DFT results

Crystal & Symmetry & System & Theory & Remark & Result & observed \\
\hline
tetragonal HfNi2Si2 (100) & I4/mmm, tetragonal & 3.7 Å thick & PBEsol & - & density of states within about 0.2 eV of the Fermi level 0.617 states/eV per atom & - \\
monoclinic Ge2Sb2Te5 (010) & Cm, monoclinic & 6.0 Å thick & HSE06 & - & ionization potential 4.51 eV & - \\
tetragonal PtCuAl4 & I422, tetragonal & Cu_Al⁰, 24-atom host supercell & r2SCAN & - & mean outward shift of the defect site's first shell of neighbours -0.024 Å; largest shift of a host atom 0.155 Å & - \\
Zr2Ir & I4/mcm & - & LAK & - & density of states within about 0.4 eV of the Fermi level 0.943 states/eV per atom & - \\
monoclinic ZrO2 (010) & - & 7.9 Å thick & rigid-ion Morse (force field) & - & surface energy 3.82 J/m² & ZrO2 (monoclinic, P21/c): mean surface energy 2.9 J/m² (surface enthalpy, hydrated surface, averaged over facets, calorimetry on nanoparticles) \\
trigonal ZnSiSb2 (11-20) & P3m1, trigonal & 8.6 Å thick & LDA & - & ionization potential 4.66 eV & - \\
trigonal Al4Se3S & P3m1, trigonal & Cd_Al (site 2 of 4), 1-in-16 replacement & r²SCAN+D3(BJ)-ATM & doubtful: the moment doesn't fit the electron count, so bands are partly filled on this k-mesh & calculated widest gap near the Fermi level 1.049 eV; calculated gap between filled and empty levels 0.000 eV & - \\
α-SnO & - & nanosheet, 2-layer stack & vdW-DF-C09 & - & calculated smallest direct gap 2.159 eV & bulk SnO (P4/nmm): smallest direct gap 2.27 eV \\
alpha-quartz GeO2 (10-11) & P3221, trigonal & 10.5 Å thick & PBEsol & - & electron affinity 6.70 eV & - \\
CdCr2Se4 spinel & - & - & PBEsol & - & formation energy -0.51 eV per atom & - \\
trigonal TlAlPAs (11-20) & P3m1, trigonal & 8.2 Å thick & PBE & - & calculated band gap 1.20 eV & - \\
Ga2TeSe & - & Cd_Ga (next to 1 Ga and 3 Te) in a sheet, x_Cd = 25% & WC & doubtful & calculated widest gap near the Fermi level 0.509 eV & - \\
hexagonal TiReSi (10-10) & P-62m, hexagonal & 7.9 Å thick & r2SCAN & doubtful: it includes the strain energy of another functional's geometry & surface energy 2.92 J/m² & - \\
trigonal Ga2AlP2As & P3m1, trigonal & Mg_Al, 1-in-4 replacement & r2SCAN & - & lattice constant a 3.903 Å; lattice constant c 9.715 Å; mean distance from the doped site to its 4 nearest neighbours 2.522 Å; change in volume per atom 1.129 % & - \\
Y4C4I3Br & - & sheet & PET-OMAD-S (machine-learned potential) & - & formation energy -1.04 eV per atom & - \\
PdSi & - & thin film exposing the (100) face, about 11 Å thick, with germanium in place of the outermost silicon & PBEsol & - & work function 4.75 eV & - \\